When the gas-phase dissociative electron attachment e⁻ + LuH3 → LuH2⁻ + H is calculated with CCSD(T)//ωB97X-D3(BJ) (remark: not checked against measurements), the 0 K thermochemical threshold energy is 1.94 eV.
When a surface Ti atom (bonded to H and 8 Si; level with the adsorbate-free surface's top heavy atom) beside adsorbed atomic H on bare C54-phase TiSi<sub>2</sub>(001) (coverage 0.64 per nm²) is calculated with RPBE ΔSCF on r2SCAN+rVV10 geometries (remark: its lab check passed, but had no case like this; the thin slab distorts; the surface is metastable, as it has a lower form; its calibration, in a metal, may not carry over), the binding energy E<sub>b</sub> of the titanium 2p3/2 level with respect to the Fermi energy after calibration to one experimental line is 453.86 eV.
When the gas-phase reaction SiF3(NEt2) → SiF2(NEt2) + F is calculated with a collision-limit estimate on r2SCAN-D4//PBE0-D3(BJ) (remark: not checked against measurements), the maximum possible log10 k∞ at 200 °C, k∞ in s⁻¹ is -55.2, the maximum possible log10 k∞ at 300 °C, k∞ in s⁻¹ is -42.5 and the maximum possible log10 k∞ at 400 °C, k∞ in s⁻¹ is -33.6.
We ran rev-vdW-DF2//r2SCAN+rVV10 on the reaction [C3H8N]* + HfCp(NMe2)3 → NMe2* + [C3H8N]Hf(C5H5)(NMe2)2* (HfCp(NMe2)3 = (cyclopentadienyl)tris(dimethylamido)hafnium) at a full inhibitor layer of trimethylamine (bound by NMe3 → C3H8N* + ½ H2; 3.4 per nm²), less one molecule per cell, on pristine W(110) (1.48 nm² cell) (remark: not checked against measurements; a product has no bond to the surface, and might desorb) and found that its ΔE<sub>rxn</sub> (separated reactants → adsorbed products) is 0.21 eV.
When a F<sub>C</sub> center in 3C-CSi in F-43m (3C polytype, charge +2, spin 1/2, about C3v symmetry, nucleus: F with 1 Si at 1.82 Å, part of the defect, 2.35 Å from the atom with the most spin) is calculated with PBEsol on HSE06 geometries (remark: probably depends on the cell's size; in a test radical the isotropic part was over 25% off the all-electron value), the ¹⁹F isotropic hfc constant is 899 MHz and the b(¹⁹F) in A∥ = a + 2b is 3.60 MHz.
We ran PBEsol + Boltzmann transport with a constant mean free path on LuSn<sub>2</sub> in Cmcm (r2SCAN structure, axes c < a < b) (remark: not checked against measurements) and found that its transverse orbital magnetoresistance ratio averaged over three axes for field times mean free path of 100 T nm is 2.1 %, its transverse orbital magnetoresistance ratio averaged over three axes for field times mean free path of 1000 T nm is 49 %, its longitudinal orbital MR (three-axis average, field × mean free path = 100 T nm) is 1.1 % and its longitudinal orbital MR (three-axis average, field × mean free path = 1000 T nm) is 23 %.
When the Sc–Sb pair (neutral atoms, isolated) (lowest electronic state found, relative to the separate atoms) is calculated with scalar-relativistic PBE0 (remark: not checked against measurements), the interaction energy ΔE<sub>int</sub> at 0.25 Å is 10951.9 eV, the interaction energy ΔE<sub>int</sub> at 0.3 Å is 7124.2 eV, the interaction energy ΔE<sub>int</sub> at 0.35 Å is 4802.9 eV, the interaction energy ΔE<sub>int</sub> at 0.4 Å is 3370.6 eV, the interaction energy ΔE<sub>int</sub> at 0.45 Å is 2447.1 eV and the interaction energy ΔE<sub>int</sub> at 0.5 Å is 1829.3 eV.
We ran r2SCAN+rVV10 on r2SCAN geometries on an extra Co atom in hydrogenated amorphous silicon nitride (SiN:H) with 20% H (charge +3, Fermi level at mid-gap, mean over cells' lowest sites) (remark: not checked against measurements; the glass is a bond-switching model; charge or spin leaves the guest in some cells; an electronic state is unsure) and found that its solution energy with respect to elemental bulk Co is 5.66 eV and its solution energy (atomic Co reference) is 0.77 eV.
We ran DFT-r2SCAN on a W<sub>i</sub> center in Dy<sub>2</sub>O<sub>3</sub> in Ia-3 (remark: the spin is unsure; a lower state may be missing; 4f moments left out) and found that its unpaired electron count at charge 0 is 0.0, its μ_W in the PAW sphere at defect charge state q = +5 is 0.73 μB, its μ_W in the PAW sphere at defect charge state q = +4 is 1.41 μB, its μ_W in the PAW sphere at defect charge state q = +3 is 2.20 μB, its μ_W in the PAW sphere at defect charge state q = +2 is 1.48 μB and its μ_W in the PAW sphere at defect charge state q = +1 is 0.69 μB.
When the Ca–Fe pair (neutral atoms, isolated) (lowest electronic state found, head-on collision, by centre-of-mass energy) is calculated with scalar-relativistic Hartree-Fock (remark: not checked against measurements), the apsis of the collision at 3 eV is 2.175 Å, the apsis of the collision at 10 eV is 1.595 Å, the apsis of the collision at 30 eV is 1.222 Å, the apsis of the collision at 100 eV is 0.914 Å, the apsis of the collision at 300 eV is 0.696 Å and the apsis of the collision at 1000 eV is 0.4995 Å.
When the etch step *Nb + *Br → NbBr(g) (the Nb is an adatom, and takes Br from the terrace) on Nb(110) with 0.8×10¹⁴ cm⁻² Br adsorbed on the terrace (1.23 nm² cell) is calculated with transition-state theory on r2SCAN+rVV10 (remark: not checked against measurements; the products lie above the transition state; the saddle may be that of another motion), the log10 of the barrier-crossing rate constant in s⁻¹ at 25 °C is 5.0, the log10 of the barrier-crossing rate constant in s⁻¹ at 250 °C is 8.2 and the log10 of the barrier-crossing rate constant in s⁻¹ at 600 °C is 9.9.
When a Ga atom (neighbours O at 1.83, 1.86 and 1.86 Å; H at 1.61 Å; nearest metal Zn at 2.85 Å; 1.61 Å from the defect) at an O vacancy holding one H (charge -1; as H on metal; the missing O was bonded to 1 Ga and 2 Zn; nearest metals Ga at 1.8 Å, Zn at 2.0 Å, Zn at 2.7 Å, Ga at 3.0 Å and Ga at 3.3 Å) in a-InGaZnO<sub>4</sub> (cooling rate 3 K/ps) is calculated with DFT-r2SCAN (remark: not checked against measurements; a learned potential made the glass; metals trap two of the electrons, and in HSE06 such forms are almost never as stable as charge +1; includes a lasting rearrangement of the glass; without the cell's charged background, about 0.2 eV higher per unit of positive charge; with the core hole its sign may differ), the Ga 1s binding energy shift without final-state effects, relative to the Ga average in the defect-free film is 0.33 eV and the initial-state Ga 1s core-level binding energy shift relative to the same atom in the defect-free structure is 0.54 eV.
We ran PBE0-D3(BJ) on gaseous Sr(triaz)2 (triaz: 1,3-diisopropyltriazenido) and found that its d(Sr-N), centre to ligand is 2.489 Å, its IAO net atomic charge on the central strontium atom is 1.68 e and its Bader charge of the central Sr atom is 1.64 e.
When the reaction O-H* + GaCl3 → O-GaCl2* + HCl (first ligand exchange) on hexagonal wurtzite ZnO(0001) surface hydroxylated with 5.6 bridge-bonded OH per nm² (1.08 nm² cell) is calculated with transition-state theory on RPBE//r2SCAN+rVV10 (remark: r2SCAN+rVV10 missed its lab check on barriers; the polar slab has an unscreened field; the products lie above the transition state; the saddle may be that of another motion), the log10 of the rate coefficient in s⁻¹ for the barrier crossing out of an intermediate at 100 °C is -8.8, the log10 of the rate coefficient in s⁻¹ for the barrier crossing out of an intermediate at 200 °C is -4.0, the log10 of the rate coefficient in s⁻¹ for the barrier crossing out of an intermediate at 300 °C is -0.8 and the log10 of the rate coefficient in s⁻¹ for the barrier crossing out of an intermediate at 400 °C is 1.5.
We ran PBE0-D3(BJ) on r2SCAN+rVV10 geometries on the reaction Si-O + HF → Si-F + H-O of one molecule with one Si-O bond in a-SiOCN (11 at.% H, Si<sub>40</sub>O<sub>40</sub>N<sub>18</sub>C<sub>10</sub>H<sub>14</sub> supercell) (at one 1.63 Å bond picked as typical, with the attacked Si bonded to 2 O, 1 N and 1 C, and the leaving O to 2 Si at an angle of 126° to the bond) (remark: the glass is a bond-switching model; the attacked bond doesn't fully break) and found that its calculated transition-state band gap at Γ is 6.51 eV and its calculated zone-centre energy gap of the cell at the product geometry is 6.31 eV.
We ran r2SCAN+rVV10//rev-vdW-DF2 on the reaction NH2* + O* → NH* + OH* on N/Ti-terminated TiN(100) (remark: the same calculation in rev-vdW-DF2 missed its lab check) and found that its activation energy relative to the separately adsorbed reactants is 0.67 eV.
We ran ωB97X-D3(BJ) on gaseous GaMe2(OSiH3)⁻ (doublet, anion of: dimethyl(siloxo)gallium) and found that its distance from central Ga to ligand C is 2.022 Å, its Ga-O internuclear distance is 1.920 Å, its θ_C-Ga-C is 114 °, its minimum bond angle θ(C–Ga–O) is 104 ° and its largest C–Ga–O bond angle is 105 °.
When a H<sub>i</sub> center in α-Ga<sub>2</sub>O<sub>3</sub> in R-3c (charge +1) is calculated with DFT-HSE06, the smallest eigenvalue of the on-site force-constant matrix of H is 2.8 eV/Å², the intermediate principal value of the onsite force-constant tensor Φ<sub>ii</sub> of the hydrogen atom is 5.9 eV/Å² and the maximum principal value of the onsite force-constant tensor Φ<sub>ii</sub> of the hydrogen atom is 38.4 eV/Å².
We ran ωB97M-V/C-PCM//B3LYP-D4 on the aqueous cleavage of the Si-C bond of Si(OH)3-CH2SiH3 (a cluster model of SiC or SiCO) by water (2 further explicit waters, in pure water, direct path with no adduct) (remark: this method missed its lab check) and found that its overall free-energy barrier ΔG‡ (25 °C, largest climb from the reactants or any earlier minimum) is 197.4 kJ mol⁻¹ and its log₁₀(k<sub>TST</sub>/s⁻¹) per bond (pure H₂O, 25 °C) is -21.8.
We ran DFT-HSE06 on a Ti<sub>Ga</sub> center in GaN (charge 0, spin 1/2, about Cs symmetry, nucleus: N with 3 Ga at 1.94 Å and 1 Ti at 2.04 Å, 2.04 Å from the atom with the most spin) and found that its local p-channel spin population (PAW-sphere projection) is -0.003 electrons.
We ran scalar-relativistic r2SCAN on the Li–Na pair (neutral atoms, isolated) (lowest electronic state found, spin-unrestricted) and found that its S² expectation value at an internuclear distance of 1.2 Å is 0.00, its S² expectation value at an internuclear distance of 1.3 Å is 0.00, its S² expectation value at an internuclear distance of 1.4 Å is 0.00, its S² expectation value at an internuclear distance of 1.5 Å is 0.00, its S² expectation value at an internuclear distance of 1.6 Å is 0.00 and its S² expectation value at an internuclear distance of 1.8 Å is 0.00.
When Ge-doped GaN (P63mc, 2.08% of Ga sites substituted, 9.2×10²⁰ cm⁻³) (periodic array of neutral dopants, at the undoped r2SCAN lattice, no spin-orbit coupling) is calculated with HSE06 on r2SCAN geometries (remark: not checked against measurements), the Fermi level relative to the conduction band minimum in the rigid-band model of the undoped host with the same number of electrons is 1.159 eV and the g(E<sub>F</sub>) of the undoped host in the rigid-band model at equal electron concentration is 1.6e+21 per eV per cm³.
When the Si–Ga pair (neutral atoms, isolated) (lowest electronic state found, classical scattering by the repulsive part of the potential, Ga striking Si at rest, by laboratory energy) is calculated with scalar-relativistic r2SCAN (remark: not checked against measurements), the nuclear stopping power per unit atomic number density at 348 eV is 437 eV Å², the nuclear stopping power per unit atomic number density at 1045 eV is 770 eV Å², the nuclear stopping power per unit atomic number density at 3483 eV is 1310 eV Å² and the nuclear stopping power per unit atomic number density at 10448 eV is 1820 eV Å².
We ran r2SCAN + Boltzmann transport with a constant mean free path on Ge<sub>4</sub>Ir in P3<sub>1</sub>21 (r2SCAN structure) (remark: this method missed its lab check; so anisotropic that a polycrystal's value can lie far from the mean) and found that its ordinary Hall coefficient for B ∥ a and ω<sub>cτ</sub> ≪ 1 at 295 K (R<sub>H</sub> < 0 for electrons) is 10.0 ×10⁻¹⁰ m³/C, its ordinary Hall resistivity per unit field ρ<sub>H</sub>/B at 295 K for weak B along c (negative for electron-like conduction) is 46.9 ×10⁻¹⁰ m³/C and its direction-averaged initial slope dρ_H/dB of the ordinary Hall resistivity at 295 K (negative if electron-like) is 22.3 ×10⁻¹⁰ m³/C.
When the reaction HCOOH* → CHOH* + O* on Mo(110) precovered with 5.3 Cl per nm² (1.12 nm² cell) is calculated with harmonic transition-state theory on optB88-vdW//rev-vdW-DF2 (remark: the same calculation in rev-vdW-DF2 missed its lab check on clean surfaces' barriers; the layer rearranges into a higher form than its reference, and a lower one may exist; the barrier may be too high, as the path starts above the reactants' lowest state), the log10(k<sub>f</sub>/s⁻¹) at 200 °C is 10.0, the log10(k<sub>f</sub>/s⁻¹) at 300 °C is 10.6 and the log10(k<sub>f</sub>/s⁻¹) at 400 °C is 11.0.
We ran transition-state theory on r2SCAN+rVV10 on the reaction [C6H17N2Si]* + Ti(NMe2)4 → NMe2* + [C6H17N2Si]Ti(NMe2)3* (Ti(NMe2)4 = tetrakis(dimethylamido)titanium) at a full inhibitor layer of bis(dimethylamino)dimethylsilane (bound by SiMe2(NMe2)2 → SiC6H17N2* + ½ H2; 1.9 per nm²), less one molecule per cell, on bare Ru(0001) (1.57 nm² cell, gas at 10 Pa) (remark: not checked against measurements; from a constrained structure, not a true saddle; with estimated vibrations) and found that its log10 of the frequency factor for reaction of the adsorbed molecule in s⁻¹ at 250 °C is 8.1 and its log10 of the rate constant from the adsorbed state in s⁻¹ at 250 °C is -15.2.
We ran HSE06 on r2SCAN geometries on an H atom (neighbours Zn at 1.65 Å (which has 3 O), In at 2.04 Å (5 O); nearest O at 2.78 and 2.94 Å) at an O vacancy holding one H (charge +1; as H on metal; the missing O was bonded to 1 In, 1 Ga and 1 Zn; nearest metals Zn at 1.7 Å, In at 2.1 Å, Ga at 2.5 Å, Ga at 3.0 Å and Zn at 3.6 Å) in amorphous In-Ga-Zn oxide (In:Ga:Zn = 2:1:1) (remark: such values missed their lab check, which had only other elements; a learned potential made the glass; includes a lasting rearrangement of the glass) and found that its ²H QCC (C_Q) is 0.059 MHz and its electric field gradient asymmetry parameter is 0.29.
We ran DFT-r2SCAN on the Al-rich antiphase boundary on (1 0 0) with displacement vector 1/2[1 -1 0] in L12 Al3Lu and found that its site-to-nucleus distance of the largest interstitial site is 2.08 Å.
When the Ca–Au pair (neutral atoms, isolated) (lowest electronic state found, head-on collision, by centre-of-mass energy) is calculated with scalar-relativistic r2SCAN (remark: not checked against measurements), the apsis of the collision at 1 eV is 1.888 Å, the apsis of the collision at 3 eV is 1.792 Å, the apsis of the collision at 10 eV is 1.602 Å, the apsis of the collision at 30 eV is 1.370 Å, the apsis of the collision at 100 eV is 1.099 Å and the apsis of the collision at 300 eV is 0.862 Å.
We ran DFT-HSE06 on boron substituting for a threefold-coordinated silicon atom bonded to three nitrogen atoms close to the interface of SiO<sub>2</sub> on Si<sub>3</sub>N<sub>4</sub> (6.8 Å into the amorphous Si3N4 from interface 1) (remark: one site in one model) and found that its total spin magnetisation in charge state 0 is 0.00 μB, its closest-neighbor bond length of the B atom, to N, charge state 0 is 1.463 Å and its partial charge of the boron atom from intrinsic atomic orbitals, charge state 0 is 0.42 e.
We ran rev-vdW-DF2 on Si in place of one Al atom 2.4 Å below the Al(111) surface (remark: this method missed its lab check on pure metals) and found that its energy to replace one aluminum atom with silicon using the elemental solids as reservoirs is 0.42 eV and its segregation energy relative to the equivalent site 4.7 Å below the surface (negative if this site is favored) is -0.05 eV.
When one impact of a neutral 15 eV Ar atom on amorphous SiO<sub>2</sub> (1.4 free OH nm⁻²) (incident along the normal, aimed at a point 0.1 Å from the middle of the widest gap between the top atoms, on a line that passes 0.78 Å from O 3.4 Å below the top and 1.48 Å from Si 3.7 Å below the top, slab at 0 K, depths below the host's highest atom, negative above it) is calculated with r2SCAN molecular dynamics (remark: one trajectory, not a mean; a learned potential made the glass), the projectile depth in the 68.8 fs snapshot is 2.78 Å, the projectile depth in the 125.8 fs snapshot is 1.71 Å, the projectile depth in the 166.3 fs snapshot is 0.52 Å, the projectile depth in the 208.3 fs snapshot is -0.70 Å and the projectile depth in the 250.3 fs snapshot is -1.94 Å.